Within BLYP, YWO₄ (C2/c) is found to have a density of states within about 0.4 eV of the Fermi energy of 0.478 states/eV per atom.

Within HSE, substitutional Au on the Ni site (next to 4 Mo and 8 Pt) in MoPt₄Ni₃ (C2/m) (1 of 12 replaced) is found to have a density of states within about 0.4 eV of the Fermi energy of 0.363 states/eV per atom, a spin polarization ratio near the Fermi energy of 11.85 %, a M_tot per cell of 20.71 Bohr magnetons and a largest on-site spin moment of 1.402 Bohr magnetons.

Within GGA-PBEsol, Nb₂Mo₇W₅ (Pm) is found to have a density of states within about 0.4 eV of the Fermi energy of 0.499 states/eV per atom and an enthalpy of mixing ΔH_mix from the R3̄m end members NbMo₆ and NbW₆ of -4.217 meV/atom.

Within HISS, substitutional Ni on the Pt site in LaPtPdIn (P6̄m2) (1 of 8 replaced) is found to have a density of states within about 0.4 eV of the Fermi energy of 0.377 states/eV per atom.

Within BEEF-vdW, Ni₂Pd₂Cu (Cmcm) is found to have a density of states within about 0.4 eV of the Fermi energy of 1.312 states/eV per atom, a spin polarization ratio near the Fermi energy of -58.51 % and a largest on-site spin moment of 0.793 Bohr magnetons.

Within GGA-PBEsol, substitutional Co on the Ru site in SrRu₂SiP (I4mm) (1 of 10 replaced) is found to have a density of states within about 0.4 eV of the Fermi energy of 0.418 states/eV per atom.

Substitutional C on the N site in Al₂NP (P4̄m2) (1 of 8 replaced) was studied in WC, where its density of states within about 0.4 eV of the Fermi energy equals 0.202 states/eV per atom.

La₂Ir₂Al₂Ga (C2/m) was studied in HSE, where its density of states within about 0.4 eV of the Fermi energy equals 0.455 states/eV per atom, its arithmetic mean of the Voigt and Reuss shear moduli equals 45.55 GPa, its Young's modulus (Voigt–Reuss–Hill average) equals 119.4 GPa, its ω_max(Γ) of the simulation cell equals 325.6 cm^-1, its Hill-averaged Poisson ratio equals 0.310 and its polycrystalline longitudinal elastic wave velocity v_l equals 4.295 km/s.

A neutral Zr vacancy (next to 4 Hf and 8 Zr) in HfZr₆In (P4/mmm) (32-atom host supercell) was studied in r2SCAN+SOC, where its density of states within about 0.4 eV of the Fermi energy equals 1.163 states/eV per atom.

A neutral Ce-on-Co antisite (10-fold site) in Ce2Fe12Co5 (R-3m) (38-atom cell) was studied in r²SCAN (remark: doubtful), where its density of states within about 0.4 eV of the Fermi energy equals 0.953 states/eV per atom, its spin polarization ratio near the Fermi energy equals -65.24 %, its M_tot per cell equals 70.13 Bohr magnetons and its largest on-site spin moment equals 2.829 Bohr magnetons.

Within HSE, substitutional Ni on the Co site in CoSi₄ (I4/mmm) (1 of 5 replaced) is found to have a density of states within about 0.4 eV of the Fermi energy of 0.210 states/eV per atom.

Within r2SCAN+D3(BJ), substitutional F on the O site (site 8 of 8) in HfNbTi₂O₈ (Pmm2) (1 of 16 replaced) is found to have a density of states within about 0.4 eV of the Fermi energy of 0.292 states/eV per atom.